At the r2SCAN level, Zn4RbAsP2 (space group P4/mmm) shows an electric field gradient V_zz at Rb of -1.02 ×10²¹ V/m², an asymmetry parameter η of the Rb EFG tensor of 0.00, a magnitude of the Rb quadrupole coupling constant of 3.29 MHz, a highest-frequency Rb NQR line of 1.64 MHz, an electric field gradient V_zz at Zn of -5.67 ×10²¹ V/m² and an asymmetry parameter η of the Zn EFG tensor of 0.60.
According to r2SCAN+U+rVV10, FeMn5O12 (space group C2/m) has an electric field gradient V_zz at Fe of 19.2 ×10²¹ V/m² and an asymmetry parameter η of the Fe EFG tensor of 0.13.
According to r2SCAN, UZnSr2S5 (space group Cmc21) has an electric field gradient V_zz at Zn of 6.28 ×10²¹ V/m², an asymmetry parameter η of the Zn EFG tensor of 0.68, a magnitude of the Zn quadrupole coupling constant of 18.5 MHz and a highest-frequency Zn NQR line of 5.17 MHz.
At the r2SCAN+rVV10 level, CuNb4C2S4 (space group P3m1) shows an electric field gradient V_zz at Cu of -3.37 ×10²¹ V/m², an asymmetry parameter η of the Cu EFG tensor of 0.00, a magnitude of the Cu quadrupole coupling constant of 17.9 MHz and a highest-frequency Cu NQR line of 8.96 MHz.